Simulation summary

MgZrAuPd (F-43m) / WC (remark: without LO-TO splitting) / highest zone-center phonon frequency 265 cm-1
VCu2 (P6/mmm) / DFT (PBEsol) / phonon-limited resistivity at 300 K 24 μΩ cm
ordered GaSe0.5S0.5 (R3m), ε_[1-100] = -1%, uniaxial / r²SCAN+D3(BJ) / lattice constant a 3.643 Å / lattice constant c 47.47 Å / density 4.544 g/cm³ / mean distance to the nearest neighbour 2.383 Å / shortest distance from Ga to its first shell of neighbours 2.343 Å / longest distance from Ga to its first shell of neighbours 2.437 Å
MgCd2Se3 (Cc) / optB88-vdW (remark: doubtful: it includes the strain energy of another functional's geometry) / energy of mixing from CdSe and MgSe in the F-43m structure 1.806 meV/atom
FrCu3S2 (P-3m1) / PET-MAD-S 1.6 (machine-learned potential) (remark: doubtful: it relaxed to a cell whose proportions differ from the given one's by over 8%) / bulk modulus 12 GPa
In2Al3AsP4 (R3m) / PET-OMAD-S (machine-learned potential) / elastic constant C44 29.60 GPa / Poisson's ratio (Hill average) 0.294 / Vickers hardness (empirical estimate) 5.189 GPa / longitudinal speed of sound in a polycrystal 5.635 km/s / transverse speed of sound in a polycrystal 3.046 km/s / elastic Debye temperature 356.7 K
W2GaP (P4mm) / hybrid DFT (HSE06) / theoretical band gap 0.0 eV
BaO (barium monoxide) (P63/mmc) / DFT (PBEsol) / theoretical smallest direct gap 2.172 eV; vs experimental value: BaO (NaCl type, Fm-3m): smallest direct gap 3.98 eV (single crystal, 2 K, direct gap at X point)